DFT results

We ran r2SCAN+rVV10 on an adsorbed Pd monomer on clean NiSi(010) (Miller indices referred to the Pnma cell with shortest edge b) (remark: this method missed its lab check on barriers; a lower route may have been missed; the thin slab distorts; the surface is metastable, as it has a lower form) and found that its hopping diffusion barrier E_hop along the next-easiest direction after the easiest is 1.806 eV.

When a single fluorine adatom on a bare RuAl(110) surface is calculated with r2SCAN+rVV10 (remark: this method missed its lab check on barriers; the program warned about an electronic state; the slab's magnetism may be an artefact), the hopping diffusion barrier E_hop along the next-easiest direction after the easiest is 0.611 eV.